Computed values

| compound | case | functional | remark | result |
|---|---|---|---|---|
| SiO2(101) (α-cristobalite, 4.9 single silanols/nm²) | band of the Si-H stretch of SiH2 bonded to two O (2 modes per cell) at the reacting site after the step O-SiH2I* + H2O → O-SiH2(OH)* + HI (earlier: SiH2I2 binds at O-H and loses I as HI), slab model with a cell area of 1.6 nm² | GGA-PBEsol | the product may have lower forms | average length of the bonds undergoing the stretching vibration 1.490 Å |
| β-phase Si3N4 (0001) surface with areal densities of 6.0 NH2/nm² and 6.0 NH/nm² | band of the antisymmetric Si-N stretch of NH bonded to two Si (mixed with the rock of NH2 bonded to Si; one mode per cell) at the reacting site after the step N-H* + Hf(NEtMe)4 → N-Hf(NEtMe)3* + HNEtMe, slab model with a cell area of 1.5 nm² | r2SCAN+rVV10 | the product may have lower forms | average length of the bonds undergoing the stretching vibration 1.708 Å; Cartesian interatomic force constant along the bond 20.7 eV/Å²; share of the assigned vibration in the band 33 % |